PET-OMAD-S (machine-learned potential) predicts that the (001) surface of γ-SnF2 [P41212] (6.2 Å film) has a surface energy of 0.38 J/m2. DFT-PBE predicts that the (010) surface of Al6 Ta1 Ti1 [C2/m] (9.5 Å thick film) (remark: doubtful: it includes the strain energy of another functional's geometry) has a surface energy of 1.90 J/m2.